First-principles data

Task: estimate the PBEsol + defect scattering theory result for carbon displaced off-center from the aluminum lattice site in orthorhombic Al₃Ni (No. 62) (the 8d Al site) (remark: not checked against measurements; another form has nearly the same energy).
Answer: direction-averaged residual resistivity per atomic percent in the dilute limit 31.9 μΩ cm per at.%

Q: What does DD-PBE0 on r2SCAN geometries give for W interstitial in hydrogenated amorphous silicon nitride (a-SiN:H, 20 at.% H) (average of the lowest-energy sites of the cells) (remark: not checked against measurements; the glass is a bond-switching model; the guest binds to a flaw of the glass in some cells)?
A: The (4+/2+) transition level above the valence band is 1.17 eV.

Q: What does HSE06 ΔSCF on r2SCAN+rVV10 geometries give for a Sb atom (in Cl2Sb; bonded to 2 Cl, and to Si of the surface) of the adsorbed product of the step Si-H* + SbCl3 → Si-SbCl2* + HCl on 2×1-reconstructed Si(100) slab with both atoms of every dimer singly H-terminated (surface coverage 0.85 nm⁻²) (remark: its lab check passed, but had no case like this; its calibration, in a metal, may not carry over; the product may have lower forms; less sure, as electrons probably drifted into a level that the hole pulls down)?
A: The binding energy Eb of the antimony 3d5/2 level with respect to the vacuum level of the surface without adsorbates (calibrated to one measured line) is 534.70 eV.

Q: What does r2SCAN+rVV10//rev-vdW-DF2 give for Ni(dmap) adsorbed on Ni/Si-terminated NiSi(111) precovered with 10.4 O per nm² (1.54 nm² cell, dmap: 1-dimethylamino-2-propoxide) (remark: the same calculation in rev-vdW-DF2 missed its lab check on clean surfaces; the surface itself rearranges; the layer rearranges into a lower form than its reference; the layer has a lower arrangement that the search missed; may include a further rebuilding of the surface; the clean surface's cell may differ in width; it binds differently on the clean surface)?
A: The adsorption energy difference from the bare surface (positive if weaker) is 0.27 eV.